DFT results

Task: estimate the r2SCAN result for the (110) surface of SnSi3C2Ge2 (space group Fmm2) (12.3 Å film).
Answer: CBM depth below vacuum 4.50 eV

Q: What does HISS give for the (10-10) face of trigonal Br6Cs2MnSr (space group No. 164) (slab thickness = 6.7 Å)?
A: The CBM depth below vacuum is 1.38 eV.

Q: What does r2SCAN give for the (010) face of orthorhombic AlBInP3 (space group No. 44) (slab thickness = 3.7 Å)?
A: The CBM depth below vacuum is 3.85 eV.

Task: estimate the LDA result for the (11-20) face of trigonal F6GaLiTl2 (space group No. 164) (slab thickness = 5.9 Å).
Answer: CBM depth below vacuum 2.62 eV

Task: estimate the TASK result for a (100) film of BaGaAlTe4 (about 8 Å thick (on the ordered crystal's own axes), with Se for the outermost Te).
Answer: CBM depth below vacuum 2.66 eV

Q: What does r2SCAN give for the (010) face of triclinic BrF3RbSb (space group No. 2) (slab thickness = 6.8 Å)?
A: The CBM depth below vacuum is 1.90 eV.

Task: estimate the HSE06+D3(BJ) result for a two-dimensional crystal of monoclinic GeInS3 (space group No. 12) (layer count 2).
Answer: CBM depth below vacuum 4.53 eV

Task: estimate the LDA result for a neutral S_Te center in a sheet of Ga2STe (32 atoms/cell) (remark: doubtful).
Answer: CBM depth below vacuum 4.64 eV

Task: estimate the r2SCAN+rVV10 result for the (10-10) face of trigonal CdO3Sr2 (space group No. 164) (slab thickness = 12.3 Å).
Answer: CBM depth below vacuum 2.20 eV

Task: estimate the PBEsol result for the (110) face of monoclinic barium titanium oxide (BaTiO3) (space group No. 15) (slab thickness = 15.1 Å).
Answer: CBM depth below vacuum 2.03 eV
Measurements on BaTiO3 (phase not stated) find an electron affinity of 3.82 eV (conduction band minimum relative to vacuum).

Task: estimate the PBEsol result for the (100) face of monoclinic N3Sc2Y (space group No. 11) (slab thickness = 11.3 Å).
Answer: CBM depth below vacuum 2.75 eV

Task: estimate the r2SCAN result for a (110) film of La2Ti2O7 (about 12 Å thick (on the ordered crystal's own axes), with S for the outermost O).
Answer: CBM depth below vacuum 3.13 eV

Q: What does HSEsol give for the (010) face of orthorhombic BrIPb (space group No. 62) (slab thickness = 11.2 Å)?
A: The CBM depth below vacuum is 3.81 eV.

Task: estimate the r2SCAN+rVV10 result for the (100) face of orthorhombic GeLa2S5 (space group No. 55) (slab thickness = 3.9 Å).
Answer: CBM depth below vacuum 5.16 eV

Q: What does r2SCAN give for the (110) face of monoclinic MoN3Y (space group No. 11) (slab thickness = 6.0 Å)?
A: The CBM depth below vacuum is 3.78 eV.

Task: estimate the HSE06 result for the (010) surface of Tl2Cu2HfSe4 (space group C2/m) (5.8 Å film).
Answer: CBM depth below vacuum 3.25 eV